Simulation summary

sapphire (Al2O3), silicon-vacancy pair (SiAl–VAl), charge 0, C3 symmetry, atom: the defect's Si, with 6 O as neighbours by DFT-r2SCAN => highest single-atom vibrational wavenumber with all other atoms frozen 530 cm⁻¹, Einstein-oscillator wavenumber ν̃_E for one atom vibrating along its second-stiffest axis in an otherwise rigid lattice 523 cm⁻¹, lowest principal Einstein frequency of the atom with the rest of the lattice held fixed 467 cm⁻¹
hydroxylated (001) surface of anatase TiO2 with 4.7 terminal OH groups per nm², Hf atom (bonded to 4 Br, and to 4 O of the surface) of intact adsorbed HfBr4, surface coverage 0.78 nm⁻² by r2SCAN ΔSCF on r2SCAN+rVV10 geometries (remark: not checked against measurements; the real surface's full reconstruction is left out; less sure for a transition metal in a compound) => E_B(Hf 4f7/2) − E_B(Hf 4f7/2 of Hf bonded to 4 Br in gas-phase HfBr4) -1.49 eV, initial-state component of the Hf 4f7/2 binding energy shift with respect to Hf coordinated by 4 Br atoms in gaseous HfBr4 -0.22 eV, Hf 4f7/2 core-level shift minus its initial-state part, relative to Hf bonded to 4 Br in gas-phase HfBr4 -1.27 eV